{"formula": "rutile TiO2", "sg": "P42/mnm", "case": "Mn on Ti's site, charge +1, spin 2, about C1 symmetry, nucleus: Mn with 6 O at 1.86 to 1.96 Å, part of the defect and with the most spin", "xc": "DD-PBE0 on HSE06 geometries", "remark": "transition-metal guests' couplings missed their lab check; a lower, rearranged state exists; the orbital term is left out, and may be large", "⁵⁵Mn isotropic hyperfine coupling constant [MHz]": -99.5, "uniaxial hyperfine parameter b of manganese-55 (defined by A∥ = a + 2b) [MHz]": 2.02}
{"formula": "a Ga vacancy near the interface of pseudomorphic Al0.5Ga0.5N on GaN(0001)", "case": "6.2 Å into the GaN from interface 1, the Ga face, (0001), of GaN against Al0.5Ga0.5N, at a site bonded to 4 N", "xc": "HSE06", "remark": "one site in one model; this method missed its lab check", "isotropic part of the 14N hyperfine tensor at the atom with the largest spin, charge state -2 [MHz]": 38.3}
{"formula": "pristine (110) surface of rutile SnO2", "case": "ordered monolayer of the thiol C11H24OS (R-SH → RS* + H*, R = 11-hydroxyundecyl, H* on a surface anion)", "xc": "BEEF-vdW on rev-vdW-DF2 geometries", "remark": "not checked against measurements; sensitive to the slab's thickness; a small difference, which magnifies errors", "differential reaction energy per molecule from 2.33 to 3.11 molecules/nm² (negative = favorable) [eV]": -1.5, "differential reaction energy per molecule from 3.11 to 4.66 molecules/nm² (negative = favorable) [eV]": -0.6}
{"formula": "amorphous SiO2 with a surface fluorine density of 4.1 nm⁻²", "case": "C atom (bonded to 2 H, N and C) of intact adsorbed (3-aminopropyl)triethoxysilane, coverage = 0.69/nm2", "xc": "r²SCAN on r²SCAN+rVV10 geometries", "remark": "one small patch, and a learned potential made the glass; the surface is metastable, as it has a lower form", "ground-state q_Bader(C) [e]": 0.26, "Bader charge of C with the core hole (hole charge included) [e]": -0.78, "Bader electrons gained by the adsorbate upon core-hole creation (overestimates the charge transfer)": 0.10}
{"formula": "amorphous-phase Ta2O5", "case": "reaction Ta-O + CH3OH → Ta-OCH3 + H-O of one molecule with one Ta-O bond, for one representative 2.11 Å Ta–O bond, attacked Ta coordinated by 6 O, leaving O by 3 Ta, at 104° and 127° to the breaking bond", "xc": "transition-state theory on r²SCAN+rVV10", "remark": "not checked against measurements; a learned potential made the glass; other bonds change too; the search is unsure in glasses with a metal; the attacked bond doesn't fully break; no tunnelling or back reaction", "base-10 logarithm of the unimolecular rate constant in s⁻¹ for reaction of the pre-reactive complex at 400 °C": 8.6, "base-10 logarithm of the unimolecular rate constant in s⁻¹ for reaction of the pre-reactive complex at 900 °C": 10.6}
{"formula": "reorganized amorphous Si3N4 surface with NH2 and NH terminations after HF adsorption to a coverage of 6.9 nm⁻²", "case": "surface unit cell of 1.16 nm²", "xc": "HSE06//r²SCAN+rVV10", "remark": "a rebuilt layer, which a real surface needn't reach; one patch of a glass that a learned potential made; the starting surface has a lower form", "lowest empty level of the top half of the slab, measured from vacuum [eV]": -0.92}
{"formula": "amorphous In-Ga-Zn oxide (In:Ga:Zn = 2:1:2)", "case": "O atom (bonded to 1 In and 2 Ga at 1.83 to 2.18 Å), defect-free, quenched sample 5", "xc": "LAK on r²SCAN geometries", "remark": "such values missed their lab check; a learned potential made the glass", "nuclear quadrupole coupling constant C_Q of ¹⁷O [MHz]": 4.72}
{"formula": "diamond cubic elemental silicon", "sg": "Fd-3m, No. 227", "case": "Sn–Ga complex (SnSi–GaSi), minimum-energy configuration at every charge state", "xc": "r2SCAN", "remark": "the pair may not be bound", "P_min (q = -1, E_F at VBM), lowest principal value of the elastic dipole tensor P_ij (P > 0 for expansion) [eV]": 8.3, "elastic dipole tensor, middle principal component, q = -1, E_F at VBM, positive if the defect expands the lattice [eV]": 8.6, "largest principal value of the elastic dipole tensor in charge state -1 with the Fermi level at the VBM (positive for lattice expansion) [eV]": 8.6}